Computed values

We ran G0W0@r²SCAN (with r²SCAN's spin-orbit coupling added) on AlAsSe₃ (space group No. 36) and found that its calculated spin-orbit-corrected G0W0 minimum direct gap is 2.08 eV and its calculated ΔE_g (direct minus fundamental, SOC-corrected G0W0) is 0.31 eV. When Ir₂S₇ (space group No. 11) is calculated with G0W0@r²SCAN (with r²SCAN's spin-orbit coupling added), the calculated spin-orbit-corrected G0W0 minimum direct gap is 1.85 eV and the calculated ΔE_g (direct minus fundamental, SOC-corrected G0W0) is 0.04 eV. When Cd₃Zn₂TeSe₄ (space group No. 44) is calculated with G0W0@r²SCAN (with r²SCAN's spin-orbit coupling added), the calculated spin-orbit-corrected G0W0 minimum direct gap is 1.49 eV and the calculated ΔE_g (direct minus fundamental, SOC-corrected G0W0) is 0.00 eV. We ran G0W0@r²SCAN (with r²SCAN's spin-orbit coupling added) on cubic spinel zinc indate and found that its calculated spin-orbit-corrected G0W0 minimum direct gap is 3.29 eV and its calculated ΔE_g (direct minus fundamental, SOC-corrected G0W0) is 0.04 eV. We ran G0W0@r²SCAN (with r²SCAN's spin-orbit coupling added) on Ag₂CdSiTe₂Se₂ (space group No. 5) and found that its calculated spin-orbit-corrected G0W0 minimum direct gap is 1.31 eV and its calculated ΔE_g (direct minus fundamental, SOC-corrected G0W0) is 0.00 eV. When Sr₅W₃O₁₄ (space group No. 41) is calculated with G0W0@r²SCAN (with r²SCAN's spin-orbit coupling added), the calculated spin-orbit-corrected G0W0 minimum direct gap is 4.59 eV and the calculated ΔE_g (direct minus fundamental, SOC-corrected G0W0) is 0.23 eV. We ran G0W0@r²SCAN (with r²SCAN's spin-orbit coupling added) on lead hexafluorozirconate (space group No. 12) and found that its calculated spin-orbit-corrected G0W0 minimum direct gap is 7.72 eV and its calculated ΔE_g (direct minus fundamental, SOC-corrected G0W0) is 0.08 eV. When ZnGaPS (space group R3m) is calculated with G0W0@r²SCAN (with r²SCAN's spin-orbit coupling added), the calculated spin-orbit-corrected G0W0 minimum direct gap is 3.01 eV and the calculated ΔE_g (direct minus fundamental, SOC-corrected G0W0) is 0.02 eV. When K2PbCl4 (space group Pbam) is calculated with G0W0@r²SCAN (with r²SCAN's spin-orbit coupling added), the calculated spin-orbit-corrected G0W0 minimum direct gap is 5.68 eV and the calculated ΔE_g (direct minus fundamental, SOC-corrected G0W0) is 0.39 eV. We ran G0W0@r²SCAN (with r²SCAN's spin-orbit coupling added) on strontium pyroantimonate (space group No. 74) and found that its calculated spin-orbit-corrected G0W0 minimum direct gap is 4.36 eV and its calculated ΔE_g (direct minus fundamental, SOC-corrected G0W0) is 0.31 eV. When Na₃ScBr₆ (space group No. 163) is calculated with G0W0@r²SCAN (with r²SCAN's spin-orbit coupling added), the calculated spin-orbit-corrected G0W0 minimum direct gap is 6.38 eV and the calculated ΔE_g (direct minus fundamental, SOC-corrected G0W0) is 0.06 eV. When MgCdSi₂As₄ (space group No. 82) is calculated with G0W0@r²SCAN (with r²SCAN's spin-orbit coupling added), the calculated spin-orbit-corrected G0W0 minimum direct gap is 2.07 eV and the calculated ΔE_g (direct minus fundamental, SOC-corrected G0W0) is 0.03 eV. When vanadia (space group No. 62) is calculated with G0W0@r²SCAN, the calculated spin-orbit-corrected G0W0 minimum direct gap is 3.85 eV and the calculated ΔE_g (direct minus fundamental, SOC-corrected G0W0) is 0.15 eV. We ran G0W0@r²SCAN (with r²SCAN's spin-orbit coupling added) on chalcopyrite CaGeN₂ and found that its calculated spin-orbit-corrected G0W0 minimum direct gap is 4.33 eV and its calculated ΔE_g (direct minus fundamental, SOC-corrected G0W0) is 0.00 eV. When Sb₄Se₃S₃ (space group No. 26) is calculated with G0W0@r²SCAN (with r²SCAN's spin-orbit coupling added), the calculated spin-orbit-corrected G0W0 minimum direct gap is 1.59 eV and the calculated ΔE_g (direct minus fundamental, SOC-corrected G0W0) is 0.12 eV. When lead zirconium oxide (space group No. 38) is calculated with G0W0@r²SCAN (with r²SCAN's spin-orbit coupling added), the calculated spin-orbit-corrected G0W0 minimum direct gap is 4.00 eV and the calculated ΔE_g (direct minus fundamental, SOC-corrected G0W0) is 0.28 eV. When magnesium arsenide (space group No. 206) is calculated with G0W0@r²SCAN (with r²SCAN's spin-orbit coupling added), the calculated spin-orbit-corrected G0W0 minimum direct gap is 2.46 eV and the calculated ΔE_g (direct minus fundamental, SOC-corrected G0W0) is 0.00 eV. We ran G0W0@r²SCAN (with r²SCAN's spin-orbit coupling added) on Cs₂Hf₂O₅ (space group No. 12) and found that its calculated spin-orbit-corrected G0W0 minimum direct gap is 6.16 eV and its calculated ΔE_g (direct minus fundamental, SOC-corrected G0W0) is 0.00 eV. We ran G0W0@r²SCAN (with r²SCAN's spin-orbit coupling added) on Ba3ZnSb2O9 (space group P63/mmc) and found that its calculated spin-orbit-corrected G0W0 minimum direct gap is 4.63 eV and its calculated ΔE_g (direct minus fundamental, SOC-corrected G0W0) is 0.00 eV. When Li₂SnTeO₆ (space group No. 34) is calculated with G0W0@r²SCAN (with r²SCAN's spin-orbit coupling added), the calculated spin-orbit-corrected G0W0 minimum direct gap is 5.09 eV and the calculated ΔE_g (direct minus fundamental, SOC-corrected G0W0) is 0.00 eV. When Ga₄Sb₃As (space group No. 121) is calculated with G0W0@r²SCAN (with r²SCAN's spin-orbit coupling added), the calculated spin-orbit-corrected G0W0 minimum direct gap is 0.65 eV and the calculated ΔE_g (direct minus fundamental, SOC-corrected G0W0) is 0.00 eV. When HgCdTe2 (space group I-42d) is calculated with G0W0@r²SCAN (with r²SCAN's spin-orbit coupling added), the calculated spin-orbit-corrected G0W0 minimum direct gap is 0.48 eV and the calculated ΔE_g (direct minus fundamental, SOC-corrected G0W0) is 0.00 eV. We ran G0W0@r²SCAN (with r²SCAN's spin-orbit coupling added) on Zr₃SiO₈ (space group No. 121) and found that its calculated spin-orbit-corrected G0W0 minimum direct gap is 6.34 eV and its calculated ΔE_g (direct minus fundamental, SOC-corrected G0W0) is 0.20 eV. When Pb₂WO₅ (space group No. 12) is calculated with G0W0@r²SCAN (with r²SCAN's spin-orbit coupling added), the calculated spin-orbit-corrected G0W0 minimum direct gap is 4.76 eV and the calculated ΔE_g (direct minus fundamental, SOC-corrected G0W0) is 0.32 eV. When RbBiO2 (space group C2/c) is calculated with G0W0@r²SCAN (with r²SCAN's spin-orbit coupling added), the calculated spin-orbit-corrected G0W0 minimum direct gap is 3.74 eV and the calculated ΔE_g (direct minus fundamental, SOC-corrected G0W0) is 0.00 eV.